Calculations on a Ge_P center in Ga2NP (P3m1, trigonal) (on 1 of 9 sublattice sites) with DFT (PBEsol) yield a lattice parameter a of 3.490 angstrom, a lattice parameter c of 5.907 angstrom, an average distance from the dopant site to its 4 nearest neighbors of 2.347 angstrom and a relative change in volume per atom of 0.396 %.